{"formula": "Mg2ZrO3", "sg": "I-4m2, tetragonal", "xc": "r2SCAN meta-GGA", "atomic volume [Å^3/atom]": 10.7}